Crystal & Symmetry & Case & Theory & Remark & Result \\
\hline
orthorhombic U$_3$O$_8$ (triuranium octoxide) & Cmmm, No. 65 & initialized in the C222 phase & HSE06 hybrid DFT & doubtful: it includes the strain energy of another functional's geometry & ΔE (vs. Cmmm phase) 0.02 meV/atom \\
Na2AgCuTe2 & P-6m2 & - & mBEEF & - & calculated band gap 0.60 eV \\
tetragonal CoGe$_2$V & P4/nmm, No. 129 & +1% (001) biaxial strain & DFT (PBEsol) & - & average volume per atom 13.4 Å³/atom \\
tetragonal InPt$_3$ & I4/mmm, No. 139 & +2.4% strain along [110], no Poisson relaxation & SevenNet-0 (machine-learned potential) & doubtful: it relaxed to a cell whose proportions differ from the given one's by over 8% & strain energy 7.672 meV/atom; uniaxial stress (tension positive) 5.790 GPa \\
cubic Co$_3$IrP$_4$Ti$_4$ & P$\bar{4}$3m, No. 215 & in the Ti$_4$Co$_3$IrAs$_4$ lattice & r2SCAN meta-GGA & - & E$_{onset}$ (α = 10 μm⁻¹) 2.045 eV; reflectance at 589 nm 53.98 %; 589 nm refractive index 6.451; 193 nm refractive index 1.826; k at 193 nm 2.351 \\
Ni7Mg & Fm-3m & +1% biaxial strain in the (001) plane & WC & doubtful & total magnetic moment per atom 0.40 μ_B/atom \\
monoclinic GaI$_3$Na$_2$ & C2/m, No. 12 & Immm-ordered & HSE06 hybrid DFT & - & lattice parameter along the a axis 8.026 Å; unit-cell edge length b 13.92 Å; c 4.626 Å; mass density 3.904 g/cm^3; average nearest-neighbour interatomic distance 3.251 Å \\
monoclinic Ca$_2$N$_3$Nb & C2/c, No. 15 & - & HSE06 hybrid DFT & - & calculated minimum direct band gap 3.515 eV \\